Computed values

Hg₃CdS₂Te₂ in Amm2
functional: HSE06
calculated widest gap near the Fermi level: 0.205 eV
calculated gap between filled and empty levels: 0.205 eV